DFT results

- *MoO$_{2}$Cl$_{2}$ + *Al → *MoO$_{2}$Cl + *AlCl on Mo(111): optB88-vdW//rev-vdW-DF2 (remark: the same calculation in rev-vdW-DF2 missed its lab check) activation energy relative to the separately adsorbed reactants 0.52 eV